Computed values

RPBE ΔSCF on r2SCAN+rVV10 geometries run on bare C54-phase TiSi₂(001), surface Ti atom (bonded to H and 8 Si, and to C of the adsorbate; level with the adsorbate-free surface's top heavy atom; one of 2 alike) beside intact adsorbed GaEt3, coverage 0.64 per nm² (remark: its lab check passed, but had no case like this; the thin slab distorts; the surface is metastable, as it has a lower form; at best metastable, as a reacted form is lower) finished: binding energy offset of the titanium 2p3/2 photoemission peak from the substrate's own peak = 0.44 eV
RPBE ΔSCF on r2SCAN+rVV10 geometries run on clean (100) surface of TiN, surface Ti atom (bonded to 5 N, and to N of the adsorbate; 0.1 Å below the adsorbate-free surface's top heavy atom) beside intact adsorbed N2, coverage 0.86 per nm² (remark: its lab check passed, but had no case like this) finished: binding energy offset of the titanium 2p3/2 photoemission peak from the substrate's own peak = -0.06 eV